{"compound": "La4Ni2Ag5", "space_group": "P2/m", "method": "r²SCAN", "shortest Ni–Ni bond length [angstrom]": 2.46, "shortest Ni–Ag bond length [angstrom]": 2.74, "shortest Ag–Ag bond length [angstrom]": 2.88, "shortest La–Ni bond length [angstrom]": 2.91}
{"compound": "Bi2CaTeO8", "space_group": "Cmmm, #65", "method": "r²SCAN", "unscreened Drude ħω_p [eV]": 2.01, "smallest eigenvalue of the unscreened plasma frequency tensor [eV]": 0.88, "lowest-energy plasmon [eV]": 1.61, "width Δ(ħω) of the transparency band above the plasmon [eV]": 0.32, "solar absorptance at zero transmittance [%]": 74, "T_vis of a 10 nm film [%]": 79}
{"compound": "CrSrCsO4", "space_group": "P21/m, #11", "method": "r2SCAN+SOC", "m_orb(Cr) for M ∥ [0.18 0 1] [μB]": -0.009, "orbital moment μL of Cr for b-axis magnetisation [μB]": -0.007}
{"compound": "PdCo2CsCl8", "space_group": "R-3, #148", "method": "r2SCAN+U+rVV10", "calculated energy band gap [eV]": 0.40}
{"compound": "Ti2CrIr5", "space_group": "Pbam", "method": "r²SCAN", "mean atomic volume [Å³/atom]": 14.3}
{"compound": "GaCdRbF6", "space_group": "Imma, #74", "method": "r2SCAN shifted to the HSE06 gap", "long-wavelength index of refraction": 1.46, "electronic part of the relative permittivity (εel)": 2.12, "optical constant n at 589 nm": 1.46, "optical birefringence (λ → ∞)": 0.005, "Δn at 589 nm": 0.005, "Abbe number Vd": 84}
{"compound": "PtSr3NaO6", "space_group": "R-3c, #167", "method": "r²SCAN", "Pt spin moment magnitude (with SOC) [μB]": 0.23, "total spin magnetic moment with spin-orbit coupling [μB per formula unit]": 0.70}
{"compound": "Al2Ba3Ge4", "space_group": "C2/m, #12", "method": "r²SCAN", "mean atomic volume [Å³/atom]": 29.4}
{"compound": "Cu2NbTiSi4", "space_group": "P4mm, #99", "method": "r²SCAN", "Si 3p PDOS per atom integrated over occupied states": 2.9, "occupied Si 3p band centre relative to EF [eV]": -3.90}
{"compound": "SnTlCsCl6", "space_group": "P312, #149", "method": "r2SCAN+rVV10", "mean atomic volume [Å³/atom]": 36.5}
{"compound": "Ag4Sr3Si4", "space_group": "Immm, #71", "method": "r²SCAN", "single-crystal elastic constant C11 [GPa]": 122, "single-crystal elastic constant C12 [GPa]": 31.3, "single-crystal elastic constant C13 [GPa]": 51.7, "single-crystal elastic constant C22 [GPa]": 91.2, "single-crystal elastic constant C23 [GPa]": 46.2, "single-crystal elastic constant C33 [GPa]": 112}
{"compound": "CsVO3", "space_group": "Pbcm", "measured": "bulk modulus = 62.9 GPa (single crystal, linear P-V fit, diamond-anvil single-crystal XRD)", "method": "r²SCAN", "shear modulus [GPa]": 13.2, "E [GPa]": 33.5, "Poisson's ratio ν": 0.27, "ρ_calc [g/cm^3]": 3.96, "bulk modulus under hydrostatic loading [GPa]": 22.2, "universal anisotropy index (5G_V/GR + KV/KR − 6)": 1.2}